{"compound": "GaAl3N4", "space_group": "No. 8", "method": "r2SCAN meta-GGA", "remark": "signs depend on the cell's orientation", "electronic contribution to the Pockels coefficient r51 [pm/V]": 0.03, "electronic contribution to the Pockels coefficient r11 [pm/V]": 0.27, "electronic contribution to the Pockels coefficient r13 [pm/V]": 0.03, "electronic contribution to the Pockels coefficient r21 [pm/V]": 0.02, "electronic contribution to the Pockels coefficient r33 [pm/V]": 0.04, "electronic contribution to the Pockels coefficient r62 [pm/V]": 0.02}
{"compound": "MgBeSe2", "space_group": "No. 122", "method": "r2SCAN meta-GGA", "remark": "signs depend on the cell's orientation", "electronic contribution to the Pockels coefficient r41 [pm/V]": -0.63, "electronic contribution to the Pockels coefficient r63 [pm/V]": -0.63}
{"compound": "silicon carbide (SiC)", "space_group": "No. 156", "method": "r2SCAN meta-GGA", "remark": "signs depend on the cell's orientation", "electronic contribution to the Pockels coefficient r22 [pm/V]": 0.46, "electronic contribution to the Pockels coefficient r33 [pm/V]": -0.87}
{"compound": "chalcopyrite zinc silicon nitride", "method": "r2SCAN meta-GGA", "remark": "signs depend on the cell's orientation", "electronic contribution to the Pockels coefficient r63 [pm/V]": -0.53}